Computed values

Calculations on Ga6Al2As7Sb (space group Cm) with DFT (PBEsol) yield a m_h* (harmonic average over directions) of 0.117 m₀.
Calculations on S substituting for O in K3FeO2 (space group P41212) (1 in 8) with DFT (PBEsol) yield an a-axis length of 6.138 Å, a unit-cell edge length c of 14.55 Å, an average nearest-neighbor distance at the doped site of 2.121 Å and a relative change in mean atomic volume of 4.828 %.
With r2SCAN+SOC, we obtain for Br at the C position (BrC) in Ti2GaC MAX phase (1 in 8) (remark: doubtful) an energy of substitution of 3.9 eV.
With r2SCAN+D3(BJ), we obtain for Pb substituting for In (site 4 of 8) in In4TeSe2S (space group Pm) (1 in 16) an a-axis length of 7.075 Å, a b of 4.086 Å, a unit-cell edge length c of 17.11 Å, an average bond length at the dopant site (4 nearest neighbors) of 2.850 Å and a relative change in mean atomic volume of 1.315 %.
Calculations on a neutral vacant Al site (VAl) in Ca3AuAl3Ge2 (space group P31m) (27-atom cell, from the pure elements) with hybrid DFT (HSE06) (remark: doubtful: it includes the strain energy of another functional's geometry) yield a formation energy of 1.4 eV.
With hybrid DFT (HSE06), we obtain for Y2Ge5(100) (space group Pmmn) (3.9 Å film) a work function φ of 4.3 eV.
Calculations on B4Te3SeS4 (space group P1) with HSE06+D3 yield a computed E_g of 1.7 eV.
Calculations on the neutral H interstitial (H(i)) in AgSnSb (space group F-43m) (24-atom cell) with hybrid DFT (HSE06) yield a computed E_gap (HOMO-LUMO) of 0.000 eV.
Calculations on Ca3Ag2Zn(110) (space group P4/mmm) (10.2 Å film) with MGGAC yield an electronic density of states near the Fermi level (within about 0.2 eV) of 0.776 states/eV per atom.
Calculations on NiAs-type SnCu (space group P63/mmc) with AM05 yield an electronic density of states near the Fermi level (within about 0.4 eV) of 0.342 states/eV per atom.
With HSE12s, we obtain for the (001) surface of ScPdIn2 (space group Cmcm) (3.6 Å film) a computed E_g of 0.0 eV.
With DFT (PBEsol), we obtain for a neutral vacant Al site (VAl) (site 2 of 2) in TiTaRu4Al2 (space group P4/mmm) (32-atom cell, from the pure elements) a formation energy of 5.1 eV.
Calculations on Pd at the Pt position (PdPt) (site 3 of 4) in HfPt9Zn2 (space group P4/mmm) (1 in 18) with r2SCAN+rVV10 yield an electronic density of states near the Fermi level (within about 0.4 eV) of 0.655 states/eV per atom.
With optB88-vdW, we obtain for CdS(001) (space group P4_2/mnm) (10.4 Å film) a computed E_g of 1.5 eV. Measurements on bulk CdS (hexagonal) find a band gap of 2.5 eV (direct, bulk).
Calculations on a neutral vacant N site (VN) in Hf2ZrN (space group Pnna) (32-atom cell, from the pure elements) with PET-OMat-S (machine-learned potential) yield a formation energy of 3.9 eV.
With DFT (r2SCAN), we obtain for Hf3CrAl2C2 (space group P3m1) (remark: doubtful) an electronic density of states near the Fermi level (within about 0.4 eV) of 0.342 states/eV per atom.